bare W(110), reaction Hf(NMe2)4 → C8H23HfN4* + H* (by C-H scission; Hf(NMe2)4 = tetrakis(dimethylamido)hafnium) at a full inhibitor layer of pentanenitrile (bound by BuCN → C5H8N* + ½ H2; 2.7 per nm²), 1.48 nm² cell
functional: optB88-vdW//r2SCAN+rVV10
remark: not checked against measurements
transition-state level, with the zero of energy at the separated reactants: 0.06 eV
Ea from the adsorbed state: 1.14 eV
change in transition-state energy due to the inhibitor (inhibited − uninhibited, most favorable site on each): 2.99 eV